DFT results

| Formula | Space group | Case | Theory | Remark | Result |
|---|---|---|---|---|---|
| inverse spinel Mg2SnO4 | Imma | Li on Mg's site, site 4e at 0 0.25 0.64 | r²SCAN with HSE06 band edges | further charges may be stable | 300 K emission peak width (FWHM) for capture of a CBM electron by the 0 charge state 0.71 eV |
| Ba₂FeWO₆ | Immm | - | r²SCAN+U | - | computed bandgap energy 1.6 eV |
| (100) orthorhombic YNiO₃ surface | - | terminated by 2 O, with Y beneath | r²SCAN | - | surface energy per unit area 1.5 J m-2 |
| Sr5CaAl2O8F2 | Fmm2 | F vacancy, in the growth that favours it most | r²SCAN with HSE06 band edges | - | defect formation energy ΔHD,q (q = +1, EF = EV) -2.64 eV; defect formation energy ΔHD,q (q = 0, EF = EV) 0.86 eV; defect formation energy ΔHD,q (q = -1, EF = EV) 5.67 eV |
| Ga₂TiF₈ | C2/m | - | r²SCAN | - | energy above hull (E_hull) 58 meV per atom; cohesive energy 4.61 eV/atom; ρ 3.86 g/cm³ |
| Ca4P2Te | I-42d | (100) surface, ending in half a plane of Te over 2 Ca | r²SCAN+rVV10 | - | unoccupied surface-state depth (Ec − Ess) 0.21 eV; direction-averaged surface stress (tensile positive) 0.9 N/m |
| Rb₂WO₄ | C2/m | substitutional Ta impurity at the W site (TaW) | r²SCAN with HSE06 band edges | further charges may be stable | no. of unpaired electrons for defect charge +1 0.00; no. of unpaired electrons for defect charge 0 1; no. of unpaired electrons for defect charge -1 0.00 |
| DyPS₄ | I4₁/acd | substitutional F impurity at the S site (FS), 32g site at (0.09, 0.11, 0.0), under growth conditions most favorable to the defect | r²SCAN with HSE06 band edges | - | defect formation energy ΔHD,q (q = +1, EF = EV) -0.24 eV; defect formation energy ΔHD,q (q = 0, EF = EV) 1.67 eV; defect formation energy ΔHD,q (q = -1, EF = EV) 3.17 eV |
| (001) Cu₂MoO₄ surface | Fddd | Cu-terminated, with 2 O beneath | r²SCAN | - | surface energy per unit area 0.2 J m-2 |
| NdMnPO | P4/nmm | (101) surface, ending in P over MnO, from the bulk band edges | r²SCAN | 4f levels left out | E_vac − E_CBM 3.8 eV |
| (011) C₈H₄ClN₂OTl surface | P2₁/c | terminated by N (out of ON), with half a plane of C, TlCl, O, O (out of ON) and C beneath, from the bulk band edges | HSE | - | E_vac − E_CBM 2.1 eV |
| triclinic WO3 | P-1 | interstitial O | HSE | - | E(2+/1+) - E_VBM 1.59 eV; E_CBM - E(2+/1+) 1.38 eV; E(1+/0) - E_VBM 1.67 eV; E_CBM - E(1+/0) 1.30 eV; E(0/2-) - E_VBM 2.60 eV; E_CBM - E(0/2-) 0.37 eV |
| (001) Bi₂OSe₂ surface | P4/nmm | Se-terminated, with Bi beneath | r²SCAN+rVV10 | - | surface energy per unit area 0.3 J m-2 |
| BaZnPF | P4/nmm | H at an interstitial site (Hᵢ) | HSE | - | E(1+/0) - E_VBM 1.21 eV; E_CBM - E(1+/0) 0.01 eV |
| Dy2AuAl6Si4 | R-3m | (0001) surface, ending in Al over Si | r²SCAN | - | Δz of surface Al (positive away from the slab center) -0.12 Å |
| stannite Cu2MnSnSe4 | I-42m | (001) surface, ending in half a plane of Cu over 2 Se, pattern: 2 of 2 that end so | r²SCAN | - | surface energy per unit area 0.3 J m-2 |
| alpha-Al₂O₃ | R3̄c | Y–vacancy complex (YAl–VO) | HSE | - | E(2+/1+) - E_VBM 3.35 eV; E_CBM - E(2+/1+) 4.75 eV; E(1+/0) - E_VBM 4.29 eV; E_CBM - E(1+/0) 3.81 eV; E(0/1-) - E_VBM 6.92 eV; E_CBM - E(0/1-) 1.18 eV |
| (011) CsTmSiS₄ surface | P2₁2₁2₁ | terminated by S (out of 3 S), with half a plane of Tm, S, Si, 2 S (out of 3 S) and Cs beneath, from the bulk band edges | HSE | 4f levels left out | ionization potential 6.4 eV |
| MnSn₂F₆ | P3̄m1 | - | r²SCAN+U+rVV10 | - | ΔHf -2.5 eV/atom |
| Ba₃(AsO₄)₂ | R3̄m | substitutional K impurity at the Ba site (KBa), Wyckoff 6c, x = 0, y = 0, z = 0.21, in the chemical potential limit that most favors the defect | r²SCAN with HSE06 band edges | further charges may be stable | formation energy with the Fermi level at midgap -0.80 eV |
| YGdO₃ | Ia3̄ | configurationally random alloy | r²SCAN | - | average volume per atom 15 A^3/atom |
| Co0.75Mg0.25CrO4 | Cmcm | random alloy | r²SCAN+U | - | ΔHf -1.7 eV/atom |
| (201̄) Mo₂S₃ surface | P2₁/m | Mo-terminated, with half a plane of S, S and 2 S beneath | r²SCAN | - | workfunction 4.3 eV |
| (110) Fe₃Ir surface | P4/mmm | terminated by half a plane of Fe, with FeIr beneath | r²SCAN | - | workfunction 4.0 eV |